First-principles data

We ran DFT (r2SCAN) on Ru migration by the interstitial mechanism in zinc-blende InP (F-43m) (path: the lowest for long-range travel, charge 0) (remark: a rival form or path lies close; this method missed its lab check) and found that its migration volume (positive if pressure raises the barrier) is 2.0 Å³, its slope of the migration barrier with tensile biaxial strain in the (001) plane (minimum over orientations) is -17 meV/%, its slope of the migration barrier with tensile biaxial strain in the (001) plane (maximum over orientations) is 10 meV/%, its slope of the migration barrier with tensile strain under uniaxial stress along [110] (minimum over orientations) is -31 meV/% and its slope of the migration barrier with tensile strain under uniaxial stress along [110] (maximum over orientations) is 15 meV/%.

We ran r2SCAN + Boltzmann transport on fcc Cu(100) roughened by a half-monolayer strip of its own atoms between two straight steps (step spacing ≈ 12.6 Å, surface cell area 64 Å²) (remark: this method missed its lab check) and found that its diffuseness 1 - p of electron scattering (share of drift momentum lost, 0 if specular) is 0.264, its added resistivity times thickness per surface of a thick film (averaged over current directions) is 3.02 μΩ cm nm, its added resistivity times thickness per surface of a thick film (current along [011], parallel to the steps) is 1.36 μΩ cm nm and its added resistivity times thickness per surface of a thick film (current along [01-1], across the steps) is 4.67 μΩ cm nm.

When CF3COOH adsorbed on α-cristobalite SiO2(101) with 4.9 single silanols per nm² (coverage 0.61 per nm², intact) is calculated with HSE06-D3//r2SCAN+rVV10 (remark: the same calculation in r2SCAN+rVV10 missed its lab check), the adsorption energy (negative if bound) is -0.86 eV.

When interstitial O at the Σ7 (321)[-111] symmetric tilt grain boundary in CsCl-type RuAl (segregant areal density 1.0 nm^-2) is calculated with DFT-PBEsol (remark: not checked against measurements), the segregation energy from the same sort of site in bulk RuAl (negative if bound) (most stable site) is -1.02 eV.

When Si-doped Al(111) (one substitutional dopant, site 4.7 Å below the surface) is calculated with BEEF-vdW on rescaled rev-vdW-DF2 geometries (remark: the same calculation in rev-vdW-DF2 missed its lab check on pure metals), the substitution energy (Si taken from solid Si, Al returned to solid Al) is 0.50 eV.

We ran r2SCAN on r2SCAN+rVV10 geometries on a C atom (in a molecule with no bond to the surface; bonded to 2 O and C) of intact adsorbed acetic acid on surface-hydroxylated (0001) α-Al2O3 (areal density of bridging OH = 15.3 nm⁻²) (adsorption density 0.73 nm⁻²) and found that its Bader charge of C (ground state) is 1.65 e.

When the gas-phase dissociative electron attachment e⁻ + Ge(OH)(Me-amd) → Ge(Me-amd) + OH⁻ (Me-amd: N,N'-dimethylacetamidinato) is calculated with B2GP-PLYP-D3(BJ)//ωB97X-D3(BJ) (remark: not checked against measurements), the thermochemical threshold energy at 0 K is 2.39 eV.

When SiBr2CH3 on the Si/Ti-terminated C54 TiSi2(131) surface (a < b < c setting) is calculated with rev-vdW-DF2 (remark: some starts fell apart, so it may be short-lived), the net Bader charge on the adsorbate is -0.73 e, the work function change on adsorption (one adsorbate per 1.11 nm²) is 0.04 eV and the highest harmonic wavenumber of the adsorbate is 3042 cm-1.

We ran unimolecular rate theory on ωB97M(2)//PBE0-D3(BJ) on gaseous MoOBr (10 Pa in a N2 background of 100 Pa) (remark: the same calculation in ωB97M-V missed its lab check on main-group rates) and found that its log10 of an upper bound on the total one-step unimolecular decomposition rate in s⁻¹ (100 °C) is -47.1, its log10 of an upper bound on the total one-step unimolecular decomposition rate in s⁻¹ (200 °C) is -35.1, its log10 of an upper bound on the total one-step unimolecular decomposition rate in s⁻¹ (300 °C) is -27.4 and its log10 of an upper bound on the total one-step unimolecular decomposition rate in s⁻¹ (400 °C) is -21.9.

When an interstitial hydrogen atom adjacent to magnesium at a substitutional site in C (carbon) (Fd-3m) (charge +1, Cs but nearly C3v symmetry, local vibrational mode: the only one, mainly a stretch of C-H) is calculated with DFT (r2SCAN), the share of the mode's kinetic energy (on the defect's H) is 0.95, the share of the mode's kinetic energy (on a C 1.01 Å from the defect's H) is 0.05 and the angle of the motion from a ⟨111⟩ direction (for the defect's H) is 1 degrees.

When an O atom (bonded to 1 In, 1 Ga and 1 Zn at 1.82 to 2.15 Å) in amorphous In-Ga-Zn oxide (In:Ga:Zn = 4:2:3) (defect-free, quenched sample 6) is calculated with r2SCAN with semicore states (remark: such values missed their lab check; a learned potential made the glass), the quadrupole coupling C_Q of ¹⁷O is 5.24 MHz.

When dissociative electron attachment to gas-phase CoF(NH2) yielding F⁻ and Co(NH2) is calculated with CCSD(T)//ωB97X-D3(BJ) (remark: not checked against measurements), the thermochemical threshold energy at 0 K is 2.23 eV.

When an O atom (bonded to 1 In and 3 Zn; 3.96 Å from the defect) at an O vacancy (charge 0; the missing O was bonded to 1 In and 3 Zn; nearest metals In at 1.7 Å, Zn at 1.8 Å, Zn at 1.9 Å, Zn at 2.3 Å and Zn at 3.4 Å) in amorphous In-Zn-O with In:Zn = 1:3 is calculated with HSE06 on r2SCAN geometries (remark: such values missed their lab check; a learned potential made the glass), the quadrupole coupling C_Q of ¹⁷O is 1.62 MHz.

We ran DFT (r2SCAN) on an O atom (bonded to 2 In and 2 Zn; 3.40 Å from the defect) at an O vacancy (charge 0; the missing O was bonded to 2 In and 3 Zn; nearest metals Zn at 1.7 Å, In at 2.0 Å, Zn at 2.2 Å, Zn at 2.6 Å and In at 2.6 Å) in amorphous In-Zn-O with In:Zn = 1:1 (remark: such values missed their lab check; a learned potential made the glass) and found that its quadrupole coupling C_Q of ¹⁷O is -2.25 MHz and its field-gradient asymmetry η is 0.51.

When arsenic at a substitutional site in diamond cubic silicon (Fd-3m) is calculated with hybrid DFT (HSE06) (remark: a further charge may be stable; this method missed its lab check), the highest stable charge is 1 e and the lowest stable charge is 0.00 e.

We ran optB88-vdW//rev-vdW-DF2 on the loss of one H atom from adsorbed SiH2 to the Mo(110) surface, leaving SiH* and H* (remark: the same calculation in rev-vdW-DF2 missed its lab check) and found that its activation barrier from the adsorbed reactant is 0.15 eV.

When a Zn atom (bonded to 5 O; 3.16 Å from the defect) at interstitial H (charge +1; as a hydroxyl; nearest metals Ga at 2.6 Å, In at 2.6 Å, In at 2.6 Å, In at 3.0 Å and Zn at 3.2 Å) in amorphous phase of In-Ga-Zn-O with 3:1:1 cation stoichiometry is calculated with LAK on r2SCAN geometries (remark: such values missed their lab check; a learned potential made the glass; the sign means little, as η is near 1), the quadrupole coupling C_Q of ⁶⁷Zn is 21.9 MHz.

When tetragonal (P42/nmc) HfO2 with Mg on 3.12% of the cation sites and compensating vacancies on 1.56% of the O sites (clamped to the polar phase's (001) plane at -2% biaxial strain, in its own lowest orientation, one quasi-random Hf31MgO63 cell) is calculated with DFT (r2SCAN) (remark: not checked against measurements; the tetragonal cell is distorted, and is tetragonal only on average; the cell is held, and may deform if free), the mean optical permittivity is 4.60.

When gaseous YFCl2 (name: dichlorofluoroyttrium) is calculated with binary-encounter-Bethe (BEB) theory on Hartree-Fock orbitals with an ωB97M-V threshold (remark: not checked against measurements; Hartree-Fock's electronic state may differ from DFT's), the peak total electron-impact ionization cross section is 10.8 Å² and the electron energy at the peak of the ionization cross section is 77 eV.

We ran DFT (r2SCAN) on ReZrSi (P-62m) (geometry optimized at the r²SCAN level) and found that its product ρλ of resistivity and mean free path (constant mean free path, along a) is 61.9 ×10⁻¹⁶ Ω m², its product ρλ of resistivity and mean free path (constant mean free path, along c) is 20.7 ×10⁻¹⁶ Ω m² and its product ρλ of resistivity and mean free path (constant mean free path, from the conductivity's mean over directions) is 37.2 ×10⁻¹⁶ Ω m².

When the metal atom (of those within 4 Å) whose 1s level changes most at interstitial H (charge +1) in amorphous In-Ga-Zn oxide (In:Ga:Zn = 4:1:1) is calculated with HSE06 ΔSCF on r2SCAN geometries (remark: not checked against measurements; a learned potential made the glass; without the cell's charged background, about 0.2 eV higher per unit of positive charge; some sites aren't minima in HSE06; some sites include a lasting rearrangement of the glass), the core-level In 3d binding-energy shift (relative to its element's mean in the defect-free film, mean over 13 sites where that is In) is 0.14 eV, the core-level In 3d binding-energy shift (relative to its element's mean in the defect-free film, lowest of 13 sites where that is In) is -0.40 eV, the core-level In 3d binding-energy shift (relative to its element's mean in the defect-free film, highest of 13 sites where that is In) is 0.54 eV, the core-level In 3d binding-energy shift (relative to its element's mean in the defect-free film, mean over the 6 sites where it's bonded to 5 O) is 0.15 eV and the core-level In 3d binding-energy shift (relative to its element's mean in the defect-free film, mean over the 7 sites where it's bonded to 6 O) is 0.14 eV.

We ran PBEsol ΔSCF on r2SCAN+rVV10 geometries on a surface Si atom (bonded to Si and Ge, and to 2 O of the adsorbate; 2.5 Å below the adsorbate-free surface's top heavy atom) beside reacted O3 (split into 3 × O (on Si)) on Si0.5Ge0.5(100) surface with OH bound to the Si atom and H to the Ge atom of each dimer, on alternating sides of the row (adsorption density 0.82 nm⁻²) (remark: one random arrangement of the alloy; other products may be lower) and found that its core-level Si 2p3/2 binding energy (from the vacuum level of the adsorbate-free surface, calibrated to one measured line) is 104.93 eV and its core-level Si 2p3/2 binding-energy shift (relative to the substrate's own line) is 1.17 eV.

When the gas-phase electron-impact dissociative ionization e + ScCl2I → ScCl2⁺ + I + 2e is calculated with r2SCAN-D4//ωB97X-D3(BJ) (remark: not checked against measurements), the thermochemical threshold energy at 0 K is 10.75 eV.

We ran DFT (r2SCAN) on an O vacancy near the interface of amorphous HfO2 on amorphous InGaZn4O7 (3.1 Å into the amorphous HfO2 from interface 2, at a site bonded to 3 Hf + 1 Zn) (remark: one site in one model; shallow levels aren't counted; a nearby site is lower; a lower state of another sort isn't counted; a lower structure may be missing) and found that its stable charge across the gap of amorphous InGaZn4O7 is 2 e.